Calculated properties

compound, symmetry, method, calculated E_gap [eV]
NaCdP, P6₃/mmc, DFT (r2SCAN), 0.77
Al₄GeSb₂Te, I4̄2m, r²SCAN+D3(BJ), 1.32